When rhombohedral Co$_5$Al$_2$ (R$\bar{3}$m, #166) is calculated with LDA, the magnetic moment is 0.85 μB per atom.
When cubic Ta$_2$CrCo (Fm$\bar{3}$m, #225) is calculated with HSE06, the magnetic moment is 0.31 μB per atom.
When orthorhombic ordered Co$_5$Si$_{0.5}$Ge$_{0.5}$ (Imm2, #44) is calculated with r2SCAN, the magnetic moment is 1.40 μB per atom.
When MnCo2Al (Fm-3m) (+0.8% biaxial strain in the (001) plane) is calculated with HSE06, the magnetic moment is 1.84 μB per atom. Experimentally, unstrained MnCo2Al (Fm-3m) has a saturation moment per atom of 1 μB.
When hexagonal Cd$_2$MnS$_3$ (P6$_3$mc, #186) is calculated with WC (remark: not the ground state), the magnetic moment is 0.83 μB per atom.
We ran PBEsol+SOC on Ti4Cd3 (P6/mmm) and found that its magnetic moment is 0.09 μB per atom.
We ran r2SCAN on monoclinic nickel tungstate (P2/c, #13) (-1.5% isotropic strain within the (100) plane) (remark: not the ground state) and found that its magnetic moment is 0.33 μB per atom.
When cubic Mn$_8$N (Fm$\bar{3}$m, #225) is calculated with r2SCAN, the magnetic moment is 3.20 μB per atom.
We ran r2SCAN on orthorhombic NiIrCo$_2$ (F222, #22) and found that its magnetic moment is 1.38 μB per atom.
We ran HSE03 on cubic WCu$_3$ (Pm$\bar{3}$m, #221) (in the unit cell of WRu$_3$) and found that its magnetic moment is 0.53 μB per atom.
We ran BEEF-vdW on monoclinic CuBi$_2$MnO$_6$ (C2/m, #12) (remark: not the ground state) and found that its magnetic moment is 0.40 μB per atom.
We ran vdW-DF-cx on cubic Co$_3$CdN (Pm$\bar{3}$m, #221) and found that its magnetic moment is 0.61 μB per atom.
When CaMnTe2O8 (C2/m) is calculated with optB88-vdW, the magnetic moment is 0.25 μB per atom.
When L12 VPt$_3$ (uniaxial strain ∥ [001]: -1.5%) is calculated with r2SCAN, the magnetic moment is 0.34 μB per atom. As measured, unstrained VPt3 (Cu3Au type, Pm-3m) has a saturation moment per atom of 0.0253 μB (atomically ordered).
When 1T-MnSe2 (P-3m1) is calculated with HISS, the magnetic moment is 1.00 μB per atom. Experimentally, MnSe2 (P-3m1) has a saturation moment per atom of 1.3 μB (monolayer, film, approximate, MBE-grown on GaSe-seeded GaAs).
We ran BLYP on Cd3Cu2ZnO6 (C2) (remark: doubtful: the run may have ended in a false, metastable or unconverged electronic or spin state) and found that its magnetic moment is 0.00 μB per atom.